Calculated properties

Crystal & Space group & Case & Theory & Remark & Result \\
\hline
TaNb$_3$P$_4$ & P1 & neutral $\mathrm{P_{i}}$ center, 24-atom cell & GGA-PBEsol & - & greatest distance moved by any host atom 0.308 Å \\
LaSi$_2$NbO$_8$ & I$\bar{4}$m2 & - & MACE-MPA-0 (machine-learned potential) & without LO-TO splitting & top zone-centre optical mode 986 cm-1 \\
CoAgGe$_2$ & Pmc2$_1$ & - & PET-OMat-S (machine-learned potential) & - & bulk modulus K 93 GPa \\
Ga$_3$PAsSb & Imm2 & (010) surface, 4.1 Å film & HSE & - & ionisation energy 5.15 eV \\